Simulation summary

Task: estimate the r2SCAN meta-GGA result for Al substituting for Zn (site 1 of 5) in HgZn5Se6 (P1) (1 in 20).
Answer: substitutional energy 0.9 eV

Task: estimate the r2SCAN+SOC result for In substituting for Pd in Ca2PdNi3As4 (P-4m2) (1 in 4) (remark: doubtful: it includes the strain energy of another functional's geometry).
Answer: substitutional energy 1.1 eV

Q: What does DFT (PBEsol) give for Pd substituting for Rh in BaRhSbO6 (P312) (1 in 6)?
A: The substitutional energy is 1.0 eV.

Task: estimate the SG4 result for a Ge$_{\mathrm{Sn}}$ center in Cu$_2$Sn (No. 129) (1 of 8 replaced) (remark: doubtful: it includes the strain energy of another functional's geometry).
Answer: substitutional energy 0.3 eV

Q: What does LAK give for a Li$_{\mathrm{Pb}}$ center (site 1 of 2) in O$_4$Pb$_3$ (No. 55) (1 of 12 replaced) (remark: doubtful: it includes the strain energy of another functional's geometry)?
A: The substitutional energy is 3.0 eV.

Q: What does HSE06 hybrid DFT give for a W$_{\mathrm{Ta}}$ center in C$_3$Cr$_2$Ta$_2$ (No. 2) (1 of 10 replaced)?
A: The substitutional energy is 1.9 eV.

Q: What does PET-OMat-S (machine-learned potential) give for Ga substituting for Au in PdAuO2 (P63/mmc) (1 in 8)?
A: The substitutional energy is -1.2 eV.

Task: estimate the HSE06 hybrid DFT result for substitutional vanadium in Ru (1 of 36 replaced).
Answer: substitutional energy -0.8 eV

Task: estimate the r2SCAN meta-GGA result for a Hf$_{\mathrm{Fe}}$ center in rhombohedral BiFeO$_3$ (No. 161) (1 of 6 replaced) (remark: doubtful).
Answer: substitutional energy -4.9 eV

Q: What does r2SCAN meta-GGA give for a Mn$_{\mathrm{Cu}}$ center in Al$_6$CuIr (No. 123) (1 of 4 replaced)?
A: The substitutional energy is -0.7 eV.

Task: estimate the optB86b-vdW result for an In$_{\mathrm{Au}}$ center in L12 AuCu$_3$ (No. 221) (1 of 8 replaced) (remark: doubtful: it includes the strain energy of another functional's geometry).
Answer: substitutional energy 0.5 eV

Task: estimate the PET-OMat-S (machine-learned potential) result for an Y$_{\mathrm{La}}$ center in CaCo$_4$Ge$_4$La (No. 123) (1 of 4 replaced).
Answer: substitutional energy 0.0 eV

Q: What does DFT (PBEsol) give for a Zr$_{\mathrm{Sc}}$ center in La$_3$ScZn$_4$ (No. 123) (1 of 4 replaced)?
A: The substitutional energy is 0.3 eV.

Q: What does AM05 give for Ta substituting for Mn in PtMn (P4/mmm) (1 in 16) (remark: doubtful: it includes the strain energy of another functional's geometry)?
A: The substitutional energy is -0.7 eV.

Q: What does r2SCAN+D3(BJ) give for a P$_{\mathrm{Se}}$ center (site 1 of 2) in BaGa$_2$Se$_4$ (No. 66) (1 of 16 replaced) (remark: doubtful: it includes the strain energy of another functional's geometry)?
A: The substitutional energy is 2.4 eV.

Task: estimate the HSE06 hybrid DFT result for a Zn$_{\mathrm{In}}$ center in B$_2$CaInO$_6$ (No. 148) (1 of 4 replaced).
Answer: substitutional energy 3.2 eV

Task: estimate the DFT-LDA result for a Ge$_{\mathrm{B}}$ center in AlBNP (No. 26) (1 of 8 replaced) (remark: doubtful: it includes the strain energy of another functional's geometry).
Answer: substitutional energy 2.1 eV

Q: What does SCAN+rVV10 give for Si substituting for Ge (site 2 of 3) in Y2AgNi3Ge4 (C222) (1 in 12) (remark: doubtful: it includes the strain energy of another functional's geometry)?
A: The substitutional energy is -0.2 eV.

Q: What does r2SCAN+SOC give for Lu substituting for Sc in ScZr3Co8 (R3m) (1 in 4) (remark: doubtful: it includes the strain energy of another functional's geometry)?
A: The substitutional energy is 0.3 eV.

Q: What does r2SCAN+SOC give for a Ge$_{\mathrm{Sb}}$ center in ordered TiP$_{0.5}$Sb$_{0.5}$ (No. 194) (1 of 8 replaced)?
A: The substitutional energy is 0.5 eV.

Task: estimate the HSE06 hybrid DFT result for a Pt$_{\mathrm{Pd}}$ center in FeLa$_2$O$_6$Pd (No. 148) (1 of 4 replaced) (remark: not the ground state; doubtful: the cells may differ in a second way, such as a distortion that only some of them made, so their differences needn't come from the stated change).
Answer: substitutional energy -1.4 eV

Task: estimate the HSE06 hybrid DFT result for a K$_{\mathrm{Sr}}$ center (3-fold site) in AgSr$_2$ (No. 12) (1 of 24 replaced).
Answer: substitutional energy 0.6 eV

Task: estimate the DFT (PBEsol) result for H substituting for O (1-fold site) in α-V2O5 (Pmmn) (1 in 20).
Answer: substitutional energy 3.0 eV

Task: estimate the SevenNet-l3i5 (machine-learned potential) result for a N$_{\mathrm{C}}$ center in CLaO (No. 12) (1 of 8 replaced).
Answer: substitutional energy -2.0 eV

Task: estimate the HSE06 hybrid DFT result for a S$_{\mathrm{O}}$ center (site 2 of 2) in 9R-BaO$_3$Ru (1 of 18 replaced).
Answer: substitutional energy 1.8 eV

Q: What does DFT-LDA give for Cl substituting for O (next to 2 Cu) in Ca2CuO3 (Immm) (1 in 15) (remark: doubtful: it includes the strain energy of another functional's geometry)?
A: The substitutional energy is 3.4 eV.

Q: What does HSE06 hybrid DFT give for a W$_{\mathrm{Sc}}$ center in AlPd$_5$Sc$_2$ (No. 55) (1 of 8 replaced)?
A: The substitutional energy is 5.1 eV.

Q: What does r2SCAN meta-GGA give for a Pb$_{\mathrm{In}}$ center (next to 4 As) in As$_4$In$_5$N (No. 82) (1 of 20 replaced) (remark: doubtful)?
A: The substitutional energy is 1.2 eV.

Q: What does r2SCAN meta-GGA give for a Mg$_{\mathrm{Na}}$ center in GeInNa (No. 216) (1 of 8 replaced) (remark: doubtful)?
A: The substitutional energy is 0.5 eV.

Q: What does r2SCAN+SOC give for Cd substituting for Ag (site 1 of 3) in Ag2Cu (P-3m1) (1 in 24) (remark: doubtful: it includes the strain energy of another functional's geometry)?
A: The substitutional energy is -0.2 eV.

Q: What does HSE06 hybrid DFT give for a S$_{\mathrm{Te}}$ center (next to 1 Hg and 3 Mg) in ordered Mg$_{0.25}$Hg$_{0.75}$Se$_{0.25}$Te$_{0.75}$ (No. 160) (1 of 12 replaced) (remark: doubtful: it includes the strain energy of another functional's geometry)?
A: The substitutional energy is -0.5 eV.

Q: What does r2SCAN+D3(BJ)-ATM give for a Sb$_{\mathrm{As}}$ center (8-fold site) in As$_5$Nb$_4$Rh$_5$ (No. 82) (1 of 15 replaced)?
A: The substitutional energy is 0.2 eV.